Na5TlF8 (I-4) by G₀W₀@r2SCAN => calculated E_g (G0W0) 7.36 eV
thortveitite-type Zn2V2O7 by G₀W₀@r2SCAN => calculated E_g (G0W0) 3.77 eV
Mg2ZnSeS2 (Cmc2_1) by G₀W₀@r2SCAN => calculated E_g (G0W0) 4.62 eV
BaSr2MgSi2O8 (P-3m1) by G₀W₀@r2SCAN => calculated E_g (G0W0) 7.85 eV